DFT results

amorphous InGaZnO4 quenched at 270 K/ps, O atom (bonded to 2 In and 2 Zn; 2.66 Å from the defect) at interstitial H (charge -1; as a hydroxyl; nearest metals Zn at 2.6 Å, In at 2.7 Å, In at 2.7 Å, In at 2.7 Å and In at 2.9 Å) by DFT-r2SCAN (remark: such values missed their lab check; a learned potential made the glass; it may ionize in a larger cell; metals trap two of the electrons, and in HSE06 such forms are almost never as stable as charge +1) => ¹⁷O NMR quadrupolar coupling parameter C_Q -0.95 MHz, asymmetry parameter η of the electric field gradient tensor 0.63